First-principles data

cleavage by HF in water of the Si-O bond linking Si(C2H5)(CH3)2 and OSiH3 in a cluster model of a silylated oxide or low-k film, 3 additional explicit water molecules, 1 M etchant, direct pathway without adduct formation; ωB97M-V/SMD//B3LYP-D4 (remark: this method missed its lab check); Gibbs free energy barrier at 25 °C (largest rise from the reactants or any preceding minimum): 105.2 kJ mol⁻¹; log10 of the per-bond transition state theory rate in s⁻¹ at 25 °C in 1 M etchant: -5.6; log_10 of the per-bond second-order Eyring rate constant (M⁻¹ s⁻¹) at 25 °C in the dilute limit: -5.6